Relaxed structures from a DFT study of atomic O adsorbed on Ru(10-15) precovered with 1.8 acac per nm²

They can include metastable forms and reference structures, such as a clean host or a free molecule. Learned potentials proposed many of the starting structures, and made any amorphous part.

A slab (C15H21O7Ru100), relaxed in rev-vdW-DF2 with the first 50 atoms held:
143
Lattice="14.2115 0 0 -6.4626 11.9131 0 0 0 25" pbc="T T F"
Ru 7.378 0.919 6
Ru 6.086 3.301 6
Ru 4.793 5.684 6
Ru 3.501 8.067 6
Ru 2.208 10.449 6
Ru 0.273 0.148 6.134
Ru -1.02 2.53 6.134
Ru -2.312 4.913 6.134
Ru -3.605 7.296 6.134
Ru -4.897 9.678 6.134
Ru 4.793 1.058 6.803
Ru 3.501 3.441 6.803
Ru 2.208 5.824 6.803
Ru 0.916 8.206 6.803
Ru -0.377 10.589 6.803
Ru 11.899 0.287 6.937
Ru 10.607 2.67 6.937
Ru 9.314 5.053 6.937
Ru 8.022 7.435 6.937
Ru 6.729 9.818 6.937
Ru 2.208 1.198 7.607
Ru 0.916 3.581 7.607
Ru -0.377 5.963 7.607
Ru -1.669 8.346 7.607
Ru -2.962 10.729 7.607
Ru 9.314 0.427 7.741
Ru 8.022 2.81 7.741
Ru 6.729 5.192 7.741
Ru 5.437 7.575 7.741
Ru 4.144 9.957 7.741
Ru -0.377 1.338 8.411
Ru -1.669 3.72 8.411
Ru -2.962 6.103 8.411
Ru -4.254 8.485 8.411
Ru -5.547 10.868 8.411
Ru 6.729 0.567 8.544
Ru 5.437 2.949 8.544
Ru 4.144 5.332 8.544
Ru 2.852 7.714 8.544
Ru 1.559 10.097 8.544
Ru 11.25 1.477 9.214
Ru 9.957 3.86 9.214
Ru 8.665 6.242 9.214
Ru 7.372 8.625 9.214
Ru 6.08 11.008 9.214
Ru 4.144 0.706 9.348
Ru 2.852 3.089 9.348
Ru 1.559 5.471 9.348
Ru 0.267 7.854 9.348
Ru -1.026 10.237 9.348
Ru 8.668 1.622 10.021
Ru 7.388 4.007 10.023
Ru 6.085 6.385 10.022
Ru 4.8 8.777 10.021
Ru 3.501 11.151 10.008
Ru 1.572 0.858 10.129
Ru 0.279 3.236 10.128
Ru -1.018 5.617 10.122
Ru -2.306 8 10.111
Ru -3.605 10.376 10.118
Ru 6.068 1.76 10.783
Ru 4.788 4.143 10.773
Ru 3.491 6.508 10.806
Ru 2.192 8.913 10.808
Ru 0.914 11.283 10.782
Ru 13.181 0.984 10.944
Ru 11.89 3.368 10.942
Ru 9.31 8.124 10.942
Ru 10.587 5.754 10.952
Ru 8.005 10.507 10.955
Ru 3.49 1.894 11.634
Ru 0.885 6.646 11.6
Ru -1.694 11.397 11.604
Ru 10.57 1.106 11.723
Ru 9.286 3.49 11.73
Ru 2.206 4.273 11.672
Ru 7.998 5.878 11.721
Ru 6.706 8.261 11.714
Ru -0.388 9.055 11.689
Ru 5.421 10.644 11.739
Ru -0.435 4.451 12.319
Ru -1.689 6.795 12.318
Ru -2.986 9.163 12.323
Ru -4.27 11.505 12.308
Ru 0.887 1.99 12.363
Ru 4.154 8.421 12.445
Ru 7.941 1.243 12.471
Ru 6.704 3.636 12.459
Ru 5.378 5.991 12.494
Ru 2.795 10.78 12.489
Ru 12.554 2.235 13.146
Ru 11.295 4.603 13.112
Ru 8.722 9.328 13.102
Ru 7.446 11.756 13.147
Ru 10.024 6.973 13.152
Ru 5.428 1.43 13.279
Ru 4.168 3.85 13.319
Ru 2.944 6.151 13.298
Ru 1.581 8.65 13.301
Ru 0.351 10.95 13.329
O 0.668 1.346 14.432
O 2.075 7.298 14.523
O 10.322 5.561 14.799
O 8.89 7.984 14.754
C -0.314 2.204 14.882
H 0.978 3.937 14.866
O 6.402 11.277 14.872
H -2.424 9.582 14.963
H 6.17 8.042 15.077
H 3.721 11.536 15.083
C 4.4 0.941 15.226
H 3.311 1.058 15.22
O 4.363 3.321 15.201
C 12.169 0.355 15.324
C 12.611 1.707 15.327
C 5.148 2.197 15.256
O -0.341 11.147 15.252
C -1.59 11.525 15.349
C 0.242 3.45 15.525
H 9.596 3.147 15.592
C 8.105 7.378 15.599
H -3.61 10.763 15.623
H 6.967 3.237 15.682
C 9.46 5.265 15.73
C -2.565 10.429 15.661
H -0.553 4.171 15.761
H 12.007 2.409 15.902
C 4.373 11.901 15.902
H 7.041 1.477 16.025
C 6.845 8.088 15.957
C 6.408 2.373 16.067
C 8.408 6.106 16.112
H 7.034 9.157 16.135
H 10.34 0.83 16.401
C 9.652 3.928 16.371
H 0.765 3.173 16.459
H 4.495 11.063 16.605
H -2.339 10.046 16.671
H 10.66 3.883 16.816
H 6.337 7.631 16.814
H 7.728 5.717 16.869
H 6.134 2.571 17.12
H 8.909 3.727 17.151

A slab (C15H21O7Ru100), relaxed in rev-vdW-DF2 with the first 50 atoms held:
143
Lattice="14.2115 0 0 -6.4626 11.9131 0 0 0 25" pbc="T T F"
Ru 7.378 0.919 6
Ru 6.086 3.301 6
Ru 4.793 5.684 6
Ru 3.501 8.067 6
Ru 2.208 10.449 6
Ru 0.273 0.148 6.134
Ru -1.02 2.53 6.134
Ru -2.312 4.913 6.134
Ru -3.605 7.296 6.134
Ru -4.897 9.678 6.134
Ru 4.793 1.058 6.803
Ru 3.501 3.441 6.803
Ru 2.208 5.824 6.803
Ru 0.916 8.206 6.803
Ru -0.377 10.589 6.803
Ru 11.899 0.287 6.937
Ru 10.607 2.67 6.937
Ru 9.314 5.053 6.937
Ru 8.022 7.435 6.937
Ru 6.729 9.818 6.937
Ru 2.208 1.198 7.607
Ru 0.916 3.581 7.607
Ru -0.377 5.963 7.607
Ru -1.669 8.346 7.607
Ru -2.962 10.729 7.607
Ru 9.314 0.427 7.741
Ru 8.022 2.81 7.741
Ru 6.729 5.192 7.741
Ru 5.437 7.575 7.741
Ru 4.144 9.957 7.741
Ru -0.377 1.338 8.411
Ru -1.669 3.72 8.411
Ru -2.962 6.103 8.411
Ru -4.254 8.485 8.411
Ru -5.547 10.868 8.411
Ru 6.729 0.567 8.544
Ru 5.437 2.949 8.544
Ru 4.144 5.332 8.544
Ru 2.852 7.714 8.544
Ru 1.559 10.097 8.544
Ru 11.25 1.477 9.214
Ru 9.957 3.86 9.214
Ru 8.665 6.242 9.214
Ru 7.372 8.625 9.214
Ru 6.08 11.008 9.214
Ru 4.144 0.706 9.348
Ru 2.852 3.089 9.348
Ru 1.559 5.471 9.348
Ru 0.267 7.854 9.348
Ru -1.026 10.237 9.348
Ru 8.683 1.628 10.023
Ru 7.377 4.004 10.019
Ru 6.085 6.384 10.019
Ru 4.796 8.768 10.012
Ru 3.5 11.149 10.012
Ru 1.573 0.843 10.133
Ru 0.269 3.234 10.121
Ru -1.012 5.605 10.127
Ru -2.31 7.996 10.112
Ru -3.596 10.383 10.131
Ru 6.093 1.756 10.765
Ru 4.781 4.142 10.774
Ru 3.495 6.504 10.806
Ru 2.189 8.906 10.804
Ru 0.92 11.293 10.77
Ru 13.182 0.981 10.944
Ru 10.602 5.752 10.932
Ru 9.306 8.143 10.94
Ru 11.882 3.361 10.965
Ru 8.008 10.507 10.958
Ru 3.478 1.894 11.627
Ru 0.885 6.654 11.592
Ru -1.683 11.419 11.644
Ru 10.582 1.117 11.733
Ru 9.286 3.513 11.726
Ru 2.195 4.27 11.679
Ru 7.991 5.88 11.719
Ru 6.706 8.278 11.713
Ru -0.391 9.044 11.668
Ru 5.42 10.626 11.717
Ru 0.91 2.024 12.309
Ru -0.442 4.424 12.327
Ru -1.65 6.781 12.307
Ru -2.974 9.187 12.322
Ru -4.286 11.531 12.346
Ru 8.027 1.256 12.447
Ru 4.149 8.413 12.442
Ru 6.679 3.637 12.459
Ru 5.374 5.971 12.496
Ru 2.793 10.757 12.476
Ru 12.57 2.179 13.144
Ru 11.252 4.63 13.14
Ru 10.026 7.006 13.117
Ru 7.398 11.758 13.142
Ru 8.756 9.31 13.156
Ru 5.503 1.42 13.275
Ru 4.129 3.822 13.329
Ru 2.931 6.136 13.299
Ru 1.578 8.637 13.295
Ru 0.294 10.92 13.292
O 11.659 0.894 14.54
O 2.058 7.282 14.521
H 7.076 6.403 14.847
O -0.627 2.717 14.934
H 4.722 10.249 14.864
C 6.086 11.904 14.934
H 2.776 0.636 15.041
C 8.974 7.392 15.048
O 8.48 8.662 15.016
O 3.954 3.041 15.147
O 10.813 4.87 15.134
H 9.086 0.449 15.212
C 4.569 1.825 15.172
C 13.909 0.396 15.315
C -2.983 6.103 15.312
C -3.809 7.277 15.264
O 0.197 11.414 15.28
C 6.949 0.781 15.383
C 6.008 1.851 15.376
H 8.414 5.333 15.389
H 8.644 2.157 15.514
H 6.436 2.845 15.54
H -0.933 5.446 15.479
C 7.984 6.34 15.467
H -1.122 7.233 15.477
H -3.288 8.212 15.49
C 5.52 10.636 15.518
H -2.215 11.624 15.49
C 3.716 0.663 15.615
C -0.053 1.785 15.583
H 6.295 9.867 15.64
C 8.381 1.113 15.731
C -1.565 6.282 15.804
H -6.203 11.58 15.905
H 1.739 2.729 16.254
H 7.695 6.531 16.517
H 5.074 10.863 16.504
H 3.474 0.784 16.686
C 0.857 2.229 16.689
H 8.504 0.944 16.816
H -1.592 6.287 16.909
H 1.183 1.396 17.321
H 0.327 2.976 17.297

A slab (C15H21O7Ru100), relaxed in rev-vdW-DF2 with the first 50 atoms held:
143
Lattice="14.2115 0 0 -6.4626 11.9131 0 0 0 25" pbc="T T F"
Ru 7.378 0.919 6
Ru 6.086 3.301 6
Ru 4.793 5.684 6
Ru 3.501 8.067 6
Ru 2.208 10.449 6
Ru 0.273 0.148 6.134
Ru -1.02 2.53 6.134
Ru -2.312 4.913 6.134
Ru -3.605 7.296 6.134
Ru -4.897 9.678 6.134
Ru 4.793 1.058 6.803
Ru 3.501 3.441 6.803
Ru 2.208 5.824 6.803
Ru 0.916 8.206 6.803
Ru -0.377 10.589 6.803
Ru 11.899 0.287 6.937
Ru 10.607 2.67 6.937
Ru 9.314 5.053 6.937
Ru 8.022 7.435 6.937
Ru 6.729 9.818 6.937
Ru 2.208 1.198 7.607
Ru 0.916 3.581 7.607
Ru -0.377 5.963 7.607
Ru -1.669 8.346 7.607
Ru -2.962 10.729 7.607
Ru 9.314 0.427 7.741
Ru 8.022 2.81 7.741
Ru 6.729 5.192 7.741
Ru 5.437 7.575 7.741
Ru 4.144 9.957 7.741
Ru -0.377 1.338 8.411
Ru -1.669 3.72 8.411
Ru -2.962 6.103 8.411
Ru -4.254 8.485 8.411
Ru -5.547 10.868 8.411
Ru 6.729 0.567 8.544
Ru 5.437 2.949 8.544
Ru 4.144 5.332 8.544
Ru 2.852 7.714 8.544
Ru 1.559 10.097 8.544
Ru 11.25 1.477 9.214
Ru 9.957 3.86 9.214
Ru 8.665 6.242 9.214
Ru 7.372 8.625 9.214
Ru 6.08 11.008 9.214
Ru 4.144 0.706 9.348
Ru 2.852 3.089 9.348
Ru 1.559 5.471 9.348
Ru 0.267 7.854 9.348
Ru -1.026 10.237 9.348
Ru 8.677 1.617 10.016
Ru 7.384 4.001 10.017
Ru 6.085 6.383 10.02
Ru 4.805 8.776 10.024
Ru 3.499 11.143 10.01
Ru 1.568 0.851 10.124
Ru 0.279 3.239 10.126
Ru -1.01 5.618 10.126
Ru -2.313 7.997 10.111
Ru -3.599 10.38 10.121
Ru 6.075 1.741 10.809
Ru 4.77 4.144 10.808
Ru 3.5 6.524 10.771
Ru 2.202 8.895 10.783
Ru 0.91 11.29 10.783
Ru 13.177 0.98 10.944
Ru 11.896 3.371 10.94
Ru 9.311 8.127 10.945
Ru 10.588 5.754 10.953
Ru 8.004 10.507 10.961
Ru 3.477 1.887 11.592
Ru 0.902 6.658 11.642
Ru -0.418 9.039 11.614
Ru 10.573 1.103 11.722
Ru 9.291 3.49 11.721
Ru 2.202 4.281 11.673
Ru 8 5.873 11.711
Ru 6.71 8.257 11.717
Ru 5.419 10.64 11.742
Ru -1.667 11.417 11.677
Ru -0.434 4.451 12.325
Ru -1.697 6.793 12.315
Ru -2.988 9.167 12.325
Ru -4.271 11.509 12.316
Ru 0.886 1.989 12.355
Ru 6.737 3.656 12.446
Ru 7.97 1.231 12.488
Ru 5.367 6.006 12.493
Ru 4.121 8.402 12.458
Ru 2.788 10.748 12.472
Ru 12.557 2.242 13.141
Ru 11.287 4.599 13.117
Ru 10.02 6.975 13.145
Ru 8.726 9.326 13.109
Ru 7.438 11.764 13.151
Ru 5.529 1.373 13.302
Ru 4.176 3.879 13.299
Ru 2.911 6.162 13.32
Ru 1.582 8.553 13.286
Ru 0.324 10.999 13.326
O 0.668 1.364 14.419
O 4.664 2.526 14.522
H 1.008 3.969 14.829
O 10.184 5.47 14.766
O 8.86 7.957 14.757
C -0.292 2.237 14.876
H 6.132 8.171 14.949
O 6.377 11.329 14.878
H 9.186 3.042 15.042
H -2.39 9.429 14.993
H 3.719 11.594 15.066
O 2.518 6.598 15.196
H 0.044 6.976 15.162
C 0.55 7.946 15.191
C 12.158 0.427 15.312
C 12.63 1.768 15.329
C 2.011 7.871 15.262
O 0.061 10.317 15.252
C -0.303 9.067 15.35
C 0.285 3.483 15.502
C 9.172 5.115 15.513
C 7.988 7.334 15.502
H -2.044 7.794 15.659
C -1.749 8.851 15.685
H -0.506 4.202 15.757
H 3.837 8.888 15.776
C 10.811 0.097 15.876
H 12.034 2.485 15.896
C 9.147 3.684 15.942
C 8.15 5.995 15.89
C 6.763 8.1 15.861
C 2.805 8.802 16.143
H 7.012 9.136 16.137
H 2.347 9.799 16.173
H 10.304 0.968 16.308
H 0.827 3.202 16.423
H 8.251 3.44 16.526
H 10.044 3.463 16.543
H 7.364 5.579 16.519
H 4.456 11.223 16.637
H 6.182 7.612 16.653
H -1.931 9.257 16.695
H 2.83 8.387 17.167

A slab (C15H21O7Ru100), relaxed in rev-vdW-DF2 with the first 50 atoms held:
143
Lattice="14.2115 0 0 -6.4626 11.9131 0 0 0 25" pbc="T T F"
Ru 7.378 0.919 6
Ru 6.086 3.301 6
Ru 4.793 5.684 6
Ru 3.501 8.067 6
Ru 2.208 10.449 6
Ru 0.273 0.148 6.134
Ru -1.02 2.53 6.134
Ru -2.312 4.913 6.134
Ru -3.605 7.296 6.134
Ru -4.897 9.678 6.134
Ru 4.793 1.058 6.803
Ru 3.501 3.441 6.803
Ru 2.208 5.824 6.803
Ru 0.916 8.206 6.803
Ru -0.377 10.589 6.803
Ru 11.899 0.287 6.937
Ru 10.607 2.67 6.937
Ru 9.314 5.053 6.937
Ru 8.022 7.435 6.937
Ru 6.729 9.818 6.937
Ru 2.208 1.198 7.607
Ru 0.916 3.581 7.607
Ru -0.377 5.963 7.607
Ru -1.669 8.346 7.607
Ru -2.962 10.729 7.607
Ru 9.314 0.427 7.741
Ru 8.022 2.81 7.741
Ru 6.729 5.192 7.741
Ru 5.437 7.575 7.741
Ru 4.144 9.957 7.741
Ru -0.377 1.338 8.411
Ru -1.669 3.72 8.411
Ru -2.962 6.103 8.411
Ru -4.254 8.485 8.411
Ru -5.547 10.868 8.411
Ru 6.729 0.567 8.544
Ru 5.437 2.949 8.544
Ru 4.144 5.332 8.544
Ru 2.852 7.714 8.544
Ru 1.559 10.097 8.544
Ru 11.25 1.477 9.214
Ru 9.957 3.86 9.214
Ru 8.665 6.242 9.214
Ru 7.372 8.625 9.214
Ru 6.08 11.008 9.214
Ru 4.144 0.706 9.348
Ru 2.852 3.089 9.348
Ru 1.559 5.471 9.348
Ru 0.267 7.854 9.348
Ru -1.026 10.237 9.348
Ru 8.676 1.621 10.018
Ru 7.377 4 10.022
Ru 6.096 6.392 10.023
Ru 4.792 8.764 10.015
Ru 3.503 11.149 10.019
Ru 1.57 0.855 10.126
Ru 0.282 3.236 10.125
Ru -1.014 5.616 10.113
Ru -2.307 7.996 10.121
Ru -3.603 10.379 10.125
Ru 6.063 1.758 10.807
Ru 4.797 4.144 10.768
Ru 3.503 6.521 10.777
Ru 2.203 8.905 10.769
Ru 0.905 11.27 10.806
Ru 13.189 0.99 10.935
Ru 10.608 5.742 10.943
Ru 8.004 10.51 10.942
Ru 11.878 3.366 10.954
Ru 9.297 8.128 10.957
Ru 2.199 4.271 11.638
Ru 0.895 6.657 11.63
Ru -1.697 11.414 11.59
Ru 10.583 1.11 11.722
Ru 3.487 1.889 11.668
Ru 9.29 3.494 11.719
Ru 8.001 5.872 11.724
Ru 6.708 8.257 11.741
Ru -0.381 9.036 11.672
Ru 5.396 10.631 11.728
Ru 0.859 2.068 12.324
Ru -0.399 4.412 12.318
Ru -1.682 6.784 12.319
Ru -2.981 9.128 12.315
Ru 8.031 1.269 12.447
Ru -4.288 11.514 12.357
Ru 6.66 3.617 12.49
Ru 5.442 6.017 12.452
Ru 4.093 8.396 12.468
Ru 2.792 10.747 12.493
Ru 12.582 2.208 13.115
Ru 10.025 6.944 13.098
Ru 8.719 9.376 13.148
Ru 7.38 11.773 13.138
Ru 11.316 4.614 13.158
Ru 5.456 1.492 13.295
Ru 4.159 3.75 13.293
Ru 2.905 6.183 13.296
Ru 1.557 8.599 13.325
Ru 0.351 10.905 13.298
O -4.516 10.881 14.422
O 5.949 0.142 14.52
O 11.51 3.111 14.749
H 2.304 1.565 14.837
O 10.391 5.694 14.807
H -0.032 5.607 14.947
O 7.625 8.943 14.868
C -5.472 11.758 14.879
H 4.961 9.294 14.951
O 1.349 7.874 15.144
H 10.299 0.818 15.173
C 1.86 6.612 15.165
O 3.792 4.137 15.276
C 6.949 9.967 15.286
C 7.445 11.298 15.326
C 4.151 5.397 15.428
C 3.282 6.524 15.435
C 1.574 1.086 15.508
H 1.323 4.535 15.453
H 6.229 4.822 15.496
H 5.972 6.596 15.462
C 10.6 2.865 15.647
C 0.882 5.535 15.558
H 3.77 7.478 15.649
H 0.789 1.814 15.758
C 9.743 5.219 15.829
C 5.584 5.64 15.843
C 5.575 9.662 15.8
H 13.313 0.108 15.889
H 8.285 6.781 15.888
C 10.463 1.44 16.073
C 9.8 3.871 16.209
H 5.074 10.536 16.235
H 2.109 0.802 16.432
H 11.403 1.099 16.539
H 5.633 8.856 16.547
H 0.598 5.688 16.616
C 8.926 6.217 16.583
H 9.637 1.293 16.777
H 5.621 5.67 16.948
H 9.148 3.57 17.028
H 9.603 6.954 17.047
H 8.318 5.748 17.365

A slab (C15H21O7Ru100), relaxed in rev-vdW-DF2 with the first 50 atoms held:
143
Lattice="14.2115 0 0 -6.4626 11.9131 0 0 0 25" pbc="T T F"
Ru 7.378 0.919 6
Ru 6.086 3.301 6
Ru 4.793 5.684 6
Ru 3.501 8.067 6
Ru 2.208 10.449 6
Ru 0.273 0.148 6.134
Ru -1.02 2.53 6.134
Ru -2.312 4.913 6.134
Ru -3.605 7.296 6.134
Ru -4.897 9.678 6.134
Ru 4.793 1.058 6.803
Ru 3.501 3.441 6.803
Ru 2.208 5.824 6.803
Ru 0.916 8.206 6.803
Ru -0.377 10.589 6.803
Ru 11.899 0.287 6.937
Ru 10.607 2.67 6.937
Ru 9.314 5.053 6.937
Ru 8.022 7.435 6.937
Ru 6.729 9.818 6.937
Ru 2.208 1.198 7.607
Ru 0.916 3.581 7.607
Ru -0.377 5.963 7.607
Ru -1.669 8.346 7.607
Ru -2.962 10.729 7.607
Ru 9.314 0.427 7.741
Ru 8.022 2.81 7.741
Ru 6.729 5.192 7.741
Ru 5.437 7.575 7.741
Ru 4.144 9.957 7.741
Ru -0.377 1.338 8.411
Ru -1.669 3.72 8.411
Ru -2.962 6.103 8.411
Ru -4.254 8.485 8.411
Ru -5.547 10.868 8.411
Ru 6.729 0.567 8.544
Ru 5.437 2.949 8.544
Ru 4.144 5.332 8.544
Ru 2.852 7.714 8.544
Ru 1.559 10.097 8.544
Ru 11.25 1.477 9.214
Ru 9.957 3.86 9.214
Ru 8.665 6.242 9.214
Ru 7.372 8.625 9.214
Ru 6.08 11.008 9.214
Ru 4.144 0.706 9.348
Ru 2.852 3.089 9.348
Ru 1.559 5.471 9.348
Ru 0.267 7.854 9.348
Ru -1.026 10.237 9.348
Ru 8.673 1.615 10.022
Ru 7.373 3.994 10.022
Ru 6.084 6.383 10.028
Ru 4.792 8.764 10.013
Ru 3.509 11.158 10.018
Ru 1.571 0.855 10.124
Ru 0.28 3.236 10.131
Ru -1.005 5.614 10.131
Ru -2.3 8.001 10.132
Ru -3.602 10.38 10.126
Ru 6.082 1.765 10.785
Ru 4.798 4.144 10.758
Ru 3.507 6.527 10.798
Ru 2.2 8.906 10.783
Ru 0.911 11.279 10.786
Ru 13.185 0.986 10.942
Ru 11.889 3.364 10.943
Ru 10.597 5.75 10.942
Ru 8.02 10.51 10.938
Ru 9.293 8.128 10.956
Ru -0.39 9.037 11.633
Ru -1.707 11.428 11.613
Ru 10.598 1.113 11.727
Ru 3.492 1.876 11.68
Ru 9.265 3.479 11.735
Ru 2.165 4.266 11.659
Ru 8.035 5.903 11.704
Ru 0.894 6.675 11.663
Ru 6.708 8.258 11.711
Ru 5.415 10.644 11.714
Ru 0.91 2.065 12.323
Ru -0.396 4.373 12.329
Ru -3.038 9.203 12.321
Ru -4.269 11.551 12.324
Ru -1.717 6.809 12.365
Ru 7.935 1.246 12.476
Ru 6.748 3.596 12.528
Ru 5.433 6.09 12.523
Ru 4.084 8.359 12.483
Ru 2.834 10.794 12.451
Ru 12.593 2.178 13.145
Ru 11.306 4.561 13.136
Ru 10.046 6.959 13.142
Ru 8.651 9.396 13.146
Ru 7.45 11.732 13.124
Ru 4.136 3.81 13.196
Ru 2.859 6.201 13.23
Ru 5.473 1.371 13.334
Ru 1.633 8.573 13.314
Ru 0.299 10.907 13.271
O 5.798 4.697 13.934
O -2.451 6.976 14.448
O 8.998 6.271 14.788
H 5.153 9.662 14.759
C -2.26 5.687 14.903
O 7.828 9.476 14.942
H -3.456 11.488 14.851
H -0.102 5.826 14.972
C 7.074 10.607 15.005
O 12.687 1.755 15.165
H 0.721 3.173 15.185
O 1.595 9.166 15.198
O 5.297 0.766 15.266
C -0.31 1.272 15.323
C 10.845 4.833 15.294
C 9.464 5.198 15.316
C -0.453 10.346 15.317
C 1.001 10.4 15.26
H 5.088 11.359 15.35
C -6.389 11.812 15.295
H -0.875 9.337 15.364
C 5.64 10.412 15.403
C -1.401 11.39 15.381
H -5.343 11.64 15.548
H 2.786 11.581 15.514
H 7.483 4.439 15.617
C -0.944 5.521 15.615
C -2.832 11.04 15.648
H 1.769 1.824 15.696
H -3.019 9.959 15.681
C 0.758 2.246 15.771
H 11.118 3.94 15.862
H -0.806 4.485 15.94
H 7.736 0.504 15.982
H 8.801 3.283 16.046
C 1.801 11.454 15.985
C 8.484 4.335 16.054
H 5.611 10.035 16.442
H -0.94 6.176 16.505
H -3.132 11.498 16.606
H 0.562 2.501 16.827
H 1.955 11.131 17.03
H 8.439 4.671 17.104
